{"compound": "β-trisilicon tetranitride", "space_group": "No. 176", "system": "P at an interstitial site, charge +2, 1 unpaired electron, no free-carrier scattering, 1e20 defects/cm³", "method": "PBEsol (partly with r2SCAN force constants) + T-matrix and Boltzmann transport", "remark": "the same calculation in r2SCAN missed its lab check on dopants that give free carriers; the defect's scattering is probably a little low; leaves out scattering by the defect's spin or reorientation; this method makes the pure crystal's conductivity far too high", "mean defect-induced phonon scattering rate at 2 THz [ns⁻¹]": 1.7, "mean defect-induced phonon scattering rate at 3 THz [ns⁻¹]": 19, "mean defect-induced phonon scattering rate at 4 THz [ns⁻¹]": 110, "mean defect-induced phonon scattering rate at 6 THz [ns⁻¹]": 93, "mean defect-induced phonon scattering rate at 8 THz [ns⁻¹]": 120, "mean defect-induced phonon scattering rate at 12 THz [ns⁻¹]": 96}
{"compound": "bare, unpassivated (101) surface of the anatase polymorph of TiO2", "system": "C atom (bonded to H and 2 C; one of 4 alike) of intact adsorbed benzotriazole, coverage 0.86 per nm²", "method": "r2SCAN on r2SCAN+rVV10 geometries", "Bader atomic charge q(C) in the electronic ground state [e]": 0.04, "q_Bader(C) with the core hole (hole charge included) [e]": -1.20, "Bader electrons gained by the adsorbate upon core-hole creation (overestimates the charge transfer)": 0.09, "full span of initial-state C 1s XPS shifts within the set of like atoms (highest − lowest) [eV]": 0.21}
{"compound": "Hf on Pt's site in free-standing monolayer 1T-PtSe2", "method": "HSE06", "stable charge state at midgap Fermi level [e]": 0.00, "unique stable charge state [e]": 0.00}
{"compound": "ruthenium monoaluminide", "space_group": "No. 221", "system": "vacancy-assisted Nb migration, starting from Nb on Ru's site and a vacancy of Ru, whose lowest pair has Nb moved to Al's site", "method": "PBEsol on r2SCAN geometries", "remark": "the same calculation in r2SCAN missed its lab check; an upper bound", "diffusion activation energy at constant vacancy concentration [eV]": 2.25}
{"compound": "Ge-doped rock-salt MgO (1 Ge replacing Mg, 1 Mg vacancy, 16 formula units)", "system": "lowest arrangement found, stress-free, space group I4/mmm, pseudocubic axes a ≤ b ≤ c, single domain at 0 K and fixed strain", "method": "LDA", "remark": "not checked against measurements; r2SCAN+rVV10 misses the rise in permittivity seen in real (Be,Mg)O films", "effective dielectric constant along the b axis over a ±1 MV/cm field range": 10.7, "field-induced polarization along b at 1 MV/cm [μC/cm²]": 0.86, "b-axis energy storage density (ESD) at 1 MV/cm [J/cm³]": 0.43}
{"compound": "hexagonal lanthanum sesquioxide", "space_group": "No. 164", "system": "Sn substitutional on La, net spin 0 μB at charge -1 and 1 μB at charge -2, in a metastable form at charge -1", "method": "HSE06", "remark": "one charge is never the lowest (negative U); from an extrapolated curve; such values missed their lab check", "ΔE_rel at q = -2, initial geometry q = -1 [eV]": 1.41}
{"compound": "surface step chd* → cyclo[CH2CHCHCHCHCH]* + H* on the Mo(110) surface carrying 10.7 preadsorbed F per nm²", "system": "1.12 nm² cell, chd: 1,3-cyclohexadiene", "method": "harmonic transition-state theory on optB88-vdW//rev-vdW-DF2", "remark": "the same calculation in rev-vdW-DF2 missed its lab check on clean surfaces' barriers; the layer has a lower arrangement that the search missed; the layer rearranges into a higher form than its reference, and a lower one may exist; any barrier to entering the layer is left out; may be too fast, as any rise to the separated fragments isn't counted", "log10 of the reactive sticking probability at 300 °C, assuming no blocking by the layer": 0.0}
{"compound": "gold dialuminide", "space_group": "No. 225", "system": "Be substitutional on Al", "method": "optB86b-vdW on r2SCAN geometries", "remark": "not checked against measurements", "Be impurity formation energy, referenced to bulk Be and bulk Al [eV]": 0.88}
{"compound": "OH-terminated MgO(111) with a bridging OH density of 13.1 nm⁻²", "system": "N atom (bonded to 2 C and Hf) of intact adsorbed Hf(NMe2)4, coverage 1.09 per nm²", "method": "r2SCAN ΔSCF on r2SCAN+rVV10 geometries", "remark": "not checked against measurements", "N 1s ΔBE (ref.: N bound to 2 C and 1 Hf in gaseous Hf[N(CH3)2]4) [eV]": -2.54, "initial-state contribution to the N 1s core-level shift relative to N bonded to 2 C and Hf in gas-phase Hf(NMe2)4 [eV]": -1.76, "ΔBE_final-state(N 1s) vs. N bonded to 2 C and Hf in Hf(NMe2)4(g) [eV]": -0.78}
{"compound": "the transition state of the gas-phase protolysis In(CH3)3 + HBr → In(CH3)2Br + CH4", "system": "singlet path", "method": "ωB97X-D3(BJ)", "imaginary-mode wavenumber (magnitude) [cm⁻¹]": 631, "net Hirshfeld charge on the first reactant moiety [e]": 0.05}
{"compound": "missing oxygen atom with 2 added fluorine atoms near the interface of o-HfO2(100) on a-SiO2", "system": "0.3 Å into the orthorhombic HfO2 from interface 1", "method": "HISS", "remark": "one site in one model; involves a charge at which the stack's own anions bond to each other; the same calculation in HSE06 missed its lab check", "thermodynamic transition level (+2/0) with respect to the valence band maximum of orthorhombic HfO2 [eV]": 2.03}
{"compound": "hydroxylated (-111) surface of monoclinic ZrO2 with 4.5 bridging OH groups per nm²", "system": "surface O atom (bonded to Zr, and to Zr of the adsorbate; accepting an H bond from O; 0.3 Å above the adsorbate-free surface's top heavy atom) beside the adsorbed product of the step O-Zr(C5H5)(NMe2)2* + O3 → O-Zr(C5H5)(NMe2)(NMeCH2-OOOH)* (earlier: ZrCp(NMe2)3 binds at O-H and loses NMe2 as HNMe2), coverage 0.75 per nm²", "method": "r2SCAN on r2SCAN+rVV10 geometries", "remark": "the product may have lower forms", "Bader atomic charge q(O) in the electronic ground state [e]": -1.22, "q_Bader(O) with the core hole (hole charge included) [e]": -0.77}
{"compound": "Ru_3 adsorbed on TMS-functionalized α-cristobalite SiO2(101) (2.4 O-TMS and 2.4 OH groups per nm²)", "system": "lowest heaped or upright form", "method": "r2SCAN+rVV10", "remark": "may include a change of the surface itself; an atom lies within the surface", "minimum Ru-Ru interatomic distance in the cluster [angstrom]": 2.28, "minimum distance to surface H atoms [angstrom]": 2.13, "total Bader charge of the cluster [e]": 0.20, "net spin magnetization of the cluster by Hirshfeld partitioning [μB]": 5.7, "E_adh, frozen free-cluster reference (positive = bound) [eV]": 1.85}
{"compound": "Ti2CN", "space_group": "I41/amd", "system": "F trapped at a vacancy of N", "method": "r2SCAN", "remark": "not checked against measurements; the lowest interstitial has a host atom off its site, which may take a high barrier to reach; in the undisturbed crystal it would dissolve less, bind to vacancies much more strongly and perhaps move faster", "log10 of the vacancy-to-host-atom ratio at which half of the fluorine is trapped at 100 °C": -69.2, "log10 of the vacancy-to-host-atom ratio at which half of the fluorine is trapped at 400 °C": -38.3, "log10 of the vacancy-to-host-atom ratio at which half of the fluorine is trapped at 800 °C": -24.0}
{"compound": "elemental silicon", "system": "Si–Sb complex (Si_i–Sb_Si), net spin 1 μB at charge +2 and 0 μB at charge +1", "method": "r2SCAN + one-dimensional multiphonon theory with HSE06 coupling", "remark": "it has rearranged away from the named sites; the pair isn't bound at some charges; other routes probably dominate; such values missed their lab check badly, and real capture can be far faster", "direct multiphonon hole capture cross-section at 300 K, charge state +1 [cm²]": 2.6e-19}
{"compound": "hafnium zirconate", "space_group": "No. 7", "system": "W–Al complex (W_Hf–Al_Hf), polar orthorhombic phase, Hf and Zr in alternate (001) planes, charge +1", "method": "r2SCAN", "Bader charge on a single O atom at 4.1 Å from the defect centre [e]": -1.33, "Bader charge on a single Zr atom at 4.5 Å from the defect centre [e]": 2.67, "Bader charge on a single Zr atom at 5.0 Å from the defect centre [e]": 2.68}
{"compound": "non-crystalline CaMgSi2O6", "system": "reaction Mg-O + HF → Mg-F + H-O of one molecule with one Mg-O bond, lowest found in a search over such bonds", "method": "rev-vdW-DF2 on r2SCAN+rVV10 geometries", "remark": "the same calculation in r2SCAN+rVV10 missed its lab check on reaction energies; a learned potential made the glass; the search is unsure in glasses with a metal; the attacked bond doesn't fully break", "ΔrE relative to the infinitely separated molecule and glass, negative if exoergic [eV]": -1.57}
{"compound": "HfO2 (Pca2₁) doped with Sn at 6.25% of the cation sublattice", "system": "(001) film at 0% biaxial strain, one quasi-random Hf30Sn2O64 cell, uniform polarization reversal through the tetragonal structure", "method": "HSE06 on r2SCAN+rVV10 geometries", "remark": "not checked against measurements", "activation barrier for ferroelectric switching [meV per formula unit]": 75.7}
{"compound": "Si on N's site with added H near the interface of Si3N4 on the polar faces of GaN", "system": "3.9 Å into the GaN from interface 1, the Ga face, (0001), of GaN against Si3N4", "method": "HISS", "remark": "one site in one model; includes a wider rearrangement of the stack; its depth differs with its charge; the same calculation in HSE06 missed its lab check", "thermodynamic charge transition level ε(+4/+3) referenced to the GaN valence band maximum [eV]": 1.96, "thermodynamic charge transition level ε(+3/+2) referenced to the GaN valence band maximum [eV]": 1.97, "thermodynamic charge transition level ε(+2/+1) referenced to the GaN valence band maximum [eV]": 2.76, "thermodynamic charge transition level ε(+1/0) referenced to the GaN valence band maximum [eV]": 2.96}
{"compound": "a W vacancy near the interface of amorphous HfO2 on monolayer WS2", "system": "3.1 Å into the monolayer WS2 from interface 2, at a site bonded to 6 S", "method": "TASK", "remark": "one site in one model; one charge is only metastable; includes a wider rearrangement of the stack; not converged with the cell's size; a broken-symmetry spin state; the same calculation in HSE06 missed its lab check", "thermodynamic charge transition level ε(+4/+3) relative to the valence band maximum of monolayer WS2 [eV]": -0.45}
{"compound": "pentatitanium trisilicide", "space_group": "No. 193", "system": "Fe substitutional on Si", "method": "PBEsol on r2SCAN geometries", "remark": "not checked against measurements", "Fe impurity formation energy, referenced to bulk Fe and bulk Si [eV]": 2.37}
{"compound": "amorphous InGaZnO_x (In/Ga/Zn molar ratio 1/4/1)", "system": "O atom (bonded to 3 Ga; 3.42 Å from the defect) at interstitial H (charge +1; as a hydroxyl; nearest metals Ga at 2.4 Å, Ga at 2.4 Å, Ga at 2.8 Å, Zn at 2.9 Å and Ga at 3.0 Å)", "method": "LAK on r2SCAN geometries", "remark": "such values missed their lab check; a learned potential made the glass", "¹⁷O quadrupole coupling C_Q (eQV_zz/h) [MHz]": -3.86}
{"compound": "NiAl(110) (clean surface)", "system": "W atom (bonded to O and 4 Cl, and to Ni of the surface) of intact adsorbed WOCl4, coverage 1.08 per nm²", "method": "r2SCAN ΔSCF on r2SCAN+rVV10 geometries", "remark": "not checked against measurements; partly dissociated, with a bond stretched by over 18%; less sure for a transition metal in a compound", "work-function-corrected W 4f7/2 binding-energy shift (φ of the adsorbate-free surface added) relative to W coordinated by O and 4 Cl in the free WOCl4 molecule [eV]": -5.19, "initial-state part of the W 4f7/2 shift (relative to W bonded to O and 4 Cl in gaseous WOCl4, after adding the adsorbate-free surface's work function) [eV]": -1.74, "final-state (screening) part of the W 4f7/2 shift (relative to W bonded to O and 4 Cl in gaseous WOCl4, after adding the adsorbate-free surface's work function) [eV]": -3.45}
{"compound": "*CH2CCH2 → *CH2CCH + *H over Co(0001)", "method": "harmonic transition-state theory on optB88-vdW//rev-vdW-DF2", "remark": "the same calculation in rev-vdW-DF2 missed its lab check on barriers; the saddle is mainly another motion than the bond's breaking", "base-10 logarithm of the per-site reverse rate constant in s⁻¹ at 300 °C and unit coverages": 4.2, "log10 of the reactive sticking coefficient at 300 °C": 0.0}